Computed values

We ran DFT (r2SCAN) on cubic InPd6NaO8 in Pm-3 and found that its ε2 at 3 eV excluding the intraband (Drude) term is 9.6 and its ε2 at 5 eV excluding the intraband (Drude) term is 4.8.

When tetragonal Ga8CoHo2 in P4/mmm is calculated with DFT (r2SCAN), the compression modulus is 88 GPa.

We ran r2SCAN+rVV10 on monoclinic AcRbCs2Cl6 in C2/m and found that its electron effective mass m* is 0.47 m_0.

When Y13Ag2 in P-1 is calculated with DFT (r2SCAN), the product of resistivity and electron mean free path along the least favourable axis is 48.9 ×10⁻¹⁶ Ω m² and the transport spin polarization is -10 %.

When Ba2YCrO6 in Fm-3m is calculated with r2SCAN+U shifted to the HSE06 gap, the n(0) is 2.49, the ε∞ is 6.18, the n at 589 nm is 1.32, the absorption threshold for vertical transitions at α = 1 μm⁻¹ is 1.85 eV, the computed onset energy in excess of the band gap Eg is 0.00 eV and the absorption threshold for vertical transitions at α = 10 μm⁻¹ is 1.86 eV.

We ran r2SCAN+rVV10 on rhombohedral PuGaIn2Br6 in R3 and found that its Pu magnetic moment is 4.80 Bohr magnetons.

When trigonal ScYLa in P3m1 is calculated with DFT (r2SCAN), the principal EFG component Vzz at the Sc site is 1.36 ×10²¹ V/m², the ηQ(Sc) is 0.00, the magnitude of the Sc quadrupole coupling constant is 7.25 MHz and the max. NQR freq. (Sc) is 1.55 MHz.

When tetragonal FeAgCa2O3Se in P4/nmm is calculated with r2SCAN shifted to the HSE06 gap, the computed onset energy in excess of the band gap Eg is 0.17 eV, the absorption threshold for vertical transitions at α = 10 μm⁻¹ is 2.82 eV, the linear absorption coefficient (direct transitions, 589 nm) is 0.00 per μm and the ideal solar cell efficiency η (thickness L = 0.5 μm, direct absorption) is 13.3 %.